pristine NiAl (110) facet, surface Ni atom (bonded to 6 Al and 4 Ni, and to S of the adsorbate; 0.1 Å above the adsorbate-free surface's top heavy atom) beside intact adsorbed MeSH, adsorbed at a surface density of 1.08 × 10¹⁴ per cm² | r2SCAN+rVV10 | smallest bond length d(Ni–Al): 2.50 Å | largest bond length d(Ni–Al): 2.54 Å | min. Ni-Ni bond distance: 2.90 Å | largest bonded Ni–Ni distance: 2.95 Å | Ni–S bond length to the adsorbate: 2.24 Å
the gas-phase dissociative electron attachment e⁻ + SeHCl → SeCl + H⁻ | CCSD(T)//ωB97X-D3(BJ) (remark: not checked against measurements) | reaction threshold energy from thermochemistry at 0 K: 2.29 eV
bare Cu(111), reaction [C5H9O2]* + HfCp(NMe2)3 → NMe2* + [C5H9O2]Hf(C5H5)(NMe2)2* (HfCp(NMe2)3 = (cyclopentadienyl)tris(dimethylamido)hafnium) at a full inhibitor layer of pivalic acid (bound by tBuCOOH → C5H9O2* + ½ H2; 3.4 per nm²), 1.48 nm² cell, gas at 10 Pa | transition-state theory on optB88-vdW//r2SCAN+rVV10 (remark: not checked against measurements; a higher saddle may lie on the way; a surface atom is drawn up, over an unknown barrier; an unconfirmed saddle; with estimated vibrations) | log10 of the first-order rate constant for reaction of the adsorbed species, in s⁻¹, at 250 °C: -8.3
NH<sub>2</sub>⁺ + TeCl + 2e⁻ fragmentation channel of gas-phase TeCl(NH<sub>2</sub>) under electron impact | B2GP-PLYP-D3(BJ)//ωB97X-D3(BJ) (remark: not checked against measurements) | reaction threshold energy from thermochemistry at 0 K: 13.39 eV
reaction Ru(EtCp)2* → Ru(cyclo[C(CH2CH2)CHCHCHCH])(EtCp)* + H* on Ru(10-11) | optB88-vdW//rev-vdW-DF2 (remark: this method puts whole depositions too far uphill) | Δ<sub>r</sub>E for separately adsorbed species: -2.35 eV
gas-phase dissociative electron attachment e⁻ + GaCl(OMe) → GaCl⁻ + OCH3 | ωB97M-V//ωB97X-D3(BJ) (remark: not checked against measurements) | reaction threshold energy from thermochemistry at 0 K: 1.18 eV
thermal ALD growth of Rh on the Rh(111) surface by alternating pulses of (η5-C5H4Et)Rh(CO)2 and H<sub>2</sub>O, doses: 10 Pa for 2 s then 100 Pa for 10 s, with 5 s purges | a mean-field microkinetic model on r2SCAN+rVV10//rev-vdW-DF2 (worse than guessing on published processes) (remark: this model missed its lab check; the model has no sink for the precursor's carbon, so any that stays limits growth; the slab's lower magnetic state isn't used; no growth of Rh, with solid C favoured; that may be false, as this functional puts deposition too far uphill) | net growth per cycle (GPC) of Rh at 100 °C: 0.00 atoms/nm² | net growth per cycle (GPC) of Rh at 200 °C: 0.00 atoms/nm²
Si (elemental silicon), Ni<sub>Si</sub>, charge -1, spin 1/2, about Cs symmetry, nucleus: Si with 4 Si at 2.35 to 2.40 Å, 3.64 Å from the atom with the most spin, mean of 4 alike | PBEsol on HSE06 geometries (remark: not the lowest state that a search found; the ground state is unsure; the isotropic part lacks core polarization) | A<sub>iso</sub>(²⁹Si): -16.8 MHz | b(²⁹Si) (A∥ = a + 2b): -2.41 MHz
amorphous InGaZnO4 (cooled at 3 K/ps), O atom (bonded to 2 Ga and 1 Zn; 2.84 Å from the defect) at an O vacancy holding one H (charge +1; as H on metal; the missing O was bonded to 1 In, 1 Ga and 2 Zn; nearest metals Ga at 1.9 Å, Zn at 2.1 Å, Zn at 2.5 Å, In at 2.6 Å and Ga at 3.5 Å) | r2SCAN (remark: such values missed their lab check; a learned potential made the glass) | C_Q (e²qQ/h) of ¹⁷O: 4.08 MHz | electric field gradient asymmetry parameter: 0.44
free-standing (001) slab of polar orthorhombic (Pca21) ZrO<sub>2</sub> with 6 cation layers, polar direction [001], 1×2 periodicity, OH⁻/H⁺ adsorbed on the positive/negative surface, 3 of each ion per 53 Å² cell | PBEsol on r2SCAN+rVV10 geometries (remark: not checked against measurements) | energy of the parent bulk crystal relative to the bulk monoclinic (P21/c) phase: 52.3 meV per cation
the reaction cyclo[CH2CH2CH2CH2CH2CH]* → cyclo[CH2CH2CH2CH2CHCH]* + H* on Ni(111) | RPBE//rev-vdW-DF2 | intrinsic activation energy of the surface step, from the adsorbed reactant: 0.57 eV
pseudomorphic Ru on Ir(111) | RPBE (remark: the same calculation in r2SCAN+rVV10 missed its lab check on wetting) | layer 1 addition energy per atom, relative to the equilibrium bulk metal (negative: wets): 0.21 eV | ΔE per atom for adding monolayer 2 from unstrained bulk metal: -0.11 eV | ΔE per atom for adding monolayer 3 from unstrained bulk metal: -0.04 eV | Δγ for the first monolayer, bulk-metal reference: 0.52 J/m^2 | energy released per atom on forming the first monolayer from free gas-phase atoms (positive if exothermic): 5.76 eV | overlayer-to-subsurface energy difference per atom, E<sub>sub</sub> − E<sub>surf</sub>, for the first ML capped by one substrate layer: -0.34 eV
the gas-phase ion-pair formation e⁻ + Si(NMe2) → Si⁺ + NMe2⁻ + e⁻ | r2SCAN-D4//ωB97X-D3(BJ) (remark: not checked against measurements) | reaction threshold energy from thermochemistry at 0 K: 11.69 eV
GaN (gallium(III) nitride), Rh<sub>i</sub>, total magnetic moment 2 μB for q = +1 and 1 μB for q = 0 | DD-r2SCAN (remark: one vibration describes it poorly; from an extrapolated curve; such barriers missed their lab check, and real ones can be far lower) | hole capture barrier E<sub>b</sub> (classical, CCD, initial charge state q = 0): 1.79 eV
a-Ga<sub>2</sub>O<sub>3</sub>, Ga atom (neighbours O at 1.87, 1.90, 1.91, 1.96 and 1.99 Å; nearest metal Ga at 2.88 Å), quenched structure 2, no defects | r2SCAN ΔSCF (remark: not checked against measurements; a learned potential made the glass) | Ga 2p core-level binding energy shift relative to the Ga average in the defect-free film: -0.07 eV
reaction Ir(CO)(N<sub>2</sub>)(g) + e⁻ → Ir(N<sub>2</sub>)⁺(g) + CO(g) + 2e⁻ | ωB97M-V//ωB97X-D3(BJ) (remark: not checked against measurements; unsure, as CCSD(T) disagrees) | reaction threshold energy from thermochemistry at 0 K: 10.76 eV
Hf<sub>0.75</sub>Zr<sub>0.25</sub>O<sub>2</sub>:La (12.5 cat%) in the monoclinic P21/c phase with compensating V_O on 3.12% of sites, cell and ions relaxed to zero stress, single Hf<sub>21</sub>Zr<sub>7</sub>La<sub>4</sub>O<sub>62</sub> SQS cell | HSE06 (remark: not checked against measurements) | tr(ε<sub>∞</sub>)/3: 4.26
second transition state in the aqueous cleavage of the Ga-N bond of Ga(OH)2(H2O)-NHGa(OH)2(H2O) (a cluster model of GaN) by HO2⁻ (keeping its O-O bond), 3 further explicit waters, etchant at 1 mol/L, a path on which the metal first binds the new group; at this point: Ga-N breaks | ωB97M-V/SMD//B3LYP-D4 | WBI of the Ga–N bond to the leaving group: 0.11 | IAO net charge q(Ga) of the central atom: 1.32 e | intrinsic atomic orbital (IAO) charge of the departing nitrogen: -1.00 e
ordered Ga<sub>0.125</sub>Al<sub>0.875</sub>N (Cm, #8), H<sub>N</sub>, at the 4b lattice site of an ordered alloy, surrounded by 3 aluminum and 1 gallium atoms averaging 1.90 Å from the site | r2SCAN | nearest-neighbor H-Ga distance (charge state +2): 2.02 Å | off-centre displacement of the H atom at charge +2: 0.13 Å | nearest-neighbor H-Al distance (charge state 0): 1.66 Å | off-centre displacement of the H atom at charge 0: 1.11 Å | nearest-neighbor H-Al distance (charge state -1): 1.71 Å | off-centre displacement of the H atom at charge -1: 1.13 Å
hydroxyl-covered monoclinic HfO<sub>2</sub>(-111) with OH densities of 2.3 nm⁻² (terminal) and 2.3 nm⁻² (bridging), C atom (bonded to 2 H, C and Al; C-C 1.54 Å, C-Al 1.98 Å) of intact adsorbed AlEt3, adsorbed at a surface density of 0.76 × 10¹⁴ per cm² | PBEsol ΔSCF on r2SCAN+rVV10 geometries (remark: its lab check passed, but had no case like this; a bond of the surface opens) | C 1s binding energy (referenced to the vacuum level of the adsorbate-free surface, calibrated to one measured line): 288.12 eV
gaseous SnF⁺, singlet, cation of: tin monofluoride | ωB97X-D3(BJ) | ZPE: 0.043 eV | harmonic vibrational frequency: 700 cm-1
alpha-quartz SiO2 (P3221), interstitial Ir, net spin 1 μB at charge 0 and 0 μB at charge -1 | HSE06 | (0/-) defect level above the top of the valence band: 5.18 eV | (0/-) defect level below the bottom of the conduction band: 2.64 eV
amorphous indium zinc oxide with an atomic In:Zn ratio of 1:2, Zn atom (neighbours O at 1.96, 1.99, 2.03, 2.11 and 2.20 Å; H at 2.16 Å; nearest metal In at 2.94 Å; 2.16 Å from the defect) at interstitial H (charge 0; as H on metal; nearest metals Zn at 2.2 Å, In at 2.5 Å, In at 2.6 Å, In at 2.9 Å and Zn at 3.0 Å) | LAK on r2SCAN geometries (remark: a learned potential made the glass; the structure isn't a minimum in HSE06; this form is never the stable one in HSE06) | local s spin magnetization inside the PAW sphere: -0.006 electrons | l = 1 projected spin population in the atom's PAW augmentation sphere: -0.004 electrons | on-site d spin population (PAW sphere): 0.020 electrons
theta-aluminium oxide, nearest-neighbor N<sub>O</sub>–V<sub>Al</sub> pair, energetically preferred configuration in each charge state | HSE06 (remark: not checked against measurements) | relaxation volume in charge state +1 with the Fermi level at the valence band maximum: 1.6 Å³ | V<sub>rel</sub> (q = +1, E<sub>F</sub> = CBM): 8.9 Å³